Simulation summary

HfTa (P-3m1)
functional: DFT-LDA
density of states within about 0.2 eV of the Fermi energy: 1.543 states/eV per atom
average Fermi velocity: 3.001 10⁵ m/s

NiCuSe₂S₂ (No. 10), [001] axis strained by +1.5%, remaining dimensions unchanged
functional: DFT (PBEsol)
density of states within about 0.2 eV of the Fermi energy: 0.549 states/eV per atom
strain energy Es: 1.426 meV atom⁻¹
uniaxial stress (tension positive): 2.002 GPa

TaNiSi₂ (No. 139)
functional: DFT-LDA
density of states within about 0.2 eV of the Fermi energy: 0.743 states/eV per atom
average Fermi velocity: 3.026 10⁵ m/s

AuTlSe₂ (No. 119)
functional: r2SCAN meta-GGA
density of states within about 0.2 eV of the Fermi energy: 0.732 states/eV per atom
average Fermi velocity: 3.959 10⁵ m/s

CuInO2 (P3m1), -2.25% biaxial strain in the (0001) plane
functional: DFT (PBE)
density of states within about 0.2 eV of the Fermi energy: 0.455 states/eV per atom
average Fermi velocity: 1.854 10⁵ m/s
strain energy Es: 8.086 meV atom⁻¹
average of the two in-plane principal stresses (tension taken as positive): -4.082 GPa

Zr₂TaNbN₄ (No. 25), ε_biax = +2% in the (001) plane, all other strains zero
functional: DFT-LDA
density of states within about 0.2 eV of the Fermi energy: 0.342 states/eV per atom

B2 AuMg (No. 221)
functional: revPBE
density of states within about 0.2 eV of the Fermi energy: 0.293 states/eV per atom
average Fermi velocity: 13.28 10⁵ m/s

PbSi₄Ge₅ (No. 119), ε_biax = -2% in the (001) plane
functional: GFN1-xTB (tight binding)
density of states within about 0.2 eV of the Fermi energy: 0.103 states/eV per atom

L12 Ag₃Mg
functional: r2SCAN meta-GGA
density of states within about 0.2 eV of the Fermi energy: 0.276 states/eV per atom

TiSnSe₄, freestanding sheet, both in-plane lattice constants changed by +0.8%
functional: DFT (PBE)
density of states within about 0.2 eV of the Fermi energy: 0.204 states/eV per atom
strain energy Es: 1.328 meV atom⁻¹
mean in-plane stress (σxx + σyy)/2 (negative in compression): 0.562 N/m

δ-AuSn (P63/mmc)
functional: DFT (PBEsol)
density of states within about 0.2 eV of the Fermi energy: 0.318 states/eV per atom
average Fermi velocity: 11.39 10⁵ m/s

Li₂BiNbO₆ (No. 83), under 4 GPa
functional: DFT (PBEsol)
density of states within about 0.2 eV of the Fermi energy: 0.030 states/eV per atom